Computed values

r2SCAN run on La₃Pt₂CuIn₃ in P6̄2m, no. 189 finished: E_f = -0.92 eV per atom
PET-OMat-S (machine-learned potential) run on CoIn₈ in P6̄2m, no. 189 finished: E_f = 0.06 eV per atom
PBEsol run on Ti₆Sn₂O in P3̄m1, no. 164 finished: E_f = -0.96 eV per atom
TM run on Mg5Y in P4/mmm (remark: doubtful: it includes the strain energy of another functional's geometry) finished: E_f = -0.04 eV per atom
HSE06 run on Nb₃Se in Pm3̄n, no. 223 finished: E_f = -0.28 eV per atom
PBEsol run on KAgSe in P4/nmm, no. 129 finished: E_f = -0.65 eV per atom
vdW-DF2 run on iridium trioxide (IrO₃) in R3̄c, no. 167 (remark: doubtful: it includes the strain energy of another functional's geometry) finished: E_f = -0.80 eV per atom
PET-OMAD-S (machine-learned potential) run on Zn2SeTe in I-42m finished: E_f = -0.52 eV per atom
r2SCAN run on Pd₂NiF₈ in C2/m, no. 12 (remark: not the ground state) finished: E_f = -1.61 eV per atom
HSE06 run on Bi2InO4F in C2/m finished: E_f = -1.45 eV per atom
vdW-DF3-opt2 run on Hf₄Rh₃Zn in I4/mmm, no. 139 (remark: doubtful: it includes the strain energy of another functional's geometry) finished: E_f = -0.68 eV per atom
PET-MAD-S 1.6 (machine-learned potential) run on Nb₅SiAs₂ in I4/mcm, no. 140 finished: E_f = -0.70 eV per atom
HSE06 run on HfPd₂P₂ in P3̄m1, no. 164 (remark: doubtful: it includes the strain energy of another functional's geometry) finished: E_f = -0.88 eV per atom
rMS-RPBEl run on TaRhCu₃Ni in R3m, no. 160 finished: E_f = -0.16 eV per atom
PET-OMAD-S (machine-learned potential) run on MgTiAu₄ in P4/mmm, no. 123 finished: E_f = -0.47 eV per atom
MACE-MPA-0 (machine-learned potential) run on BaPbCa₂SbBiS in I4mm, no. 107 finished: E_f = -1.00 eV per atom
r2SCAN run on ordered LaRu₂Al₁.₅In₀.₅B in I4mm, no. 107 finished: E_f = -0.64 eV per atom
vdW-DF3-opt2 run on HfScAl3 in C2 (remark: doubtful: it includes the strain energy of another functional's geometry) finished: E_f = -0.40 eV per atom
GAM run on Rb₄TiVF₁₀ in C2/m, no. 12 (remark: doubtful: it includes the strain energy of another functional's geometry) finished: E_f = -2.99 eV per atom
PET-OMat-S (machine-learned potential) run on Ta₄Pt₅ in I4/mmm, no. 139 finished: E_f = -0.54 eV per atom
PBEsol run on Zr6CN3 in C2 finished: E_f = -1.42 eV per atom
r2SCAN run on LaPdPt3Al3 in P2/m finished: E_f = -1.09 eV per atom
LDA run on Hf2TaIr in P4/mmm (remark: doubtful: it includes the strain energy of another functional's geometry) finished: E_f = -0.46 eV per atom
PBEsol run on Cs₅F₄Cl in C2/m, no. 12 finished: E_f = -2.51 eV per atom
r2SCAN run on Co₂CuAgAl₄ in C222, no. 21 finished: E_f = -0.25 eV per atom
r2SCAN run on ordered Mg₀.₂Hg₀.₈Se₀.₄S₀.₄Te₀.₂ in C2, no. 5 (remark: doubtful) finished: E_f = -0.47 eV per atom
r2SCAN run on Y₇Co₂Te₂ in Imm2, no. 44 finished: E_f = -0.64 eV per atom
PBEsol run on MgAg2GeSe4 in I-4 finished: E_f = -0.42 eV per atom
PET-OMat-S (machine-learned potential) run on Hf₂Au₃ in P4/nmm, no. 129 finished: E_f = -0.60 eV per atom
r2SCAN+rVV10 run on CoPt₂Ni₃ in P3̄m1, no. 164 (remark: doubtful: it includes the strain energy of another functional's geometry) finished: E_f = 0.00 eV per atom
r2SCAN run on Mg3Y3LuCo2 in Pm finished: E_f = -0.10 eV per atom
LAK run on Zr₂VCo₃ in R3̄m, no. 166 (remark: doubtful: it includes the strain energy of another functional's geometry) finished: E_f = -0.04 eV per atom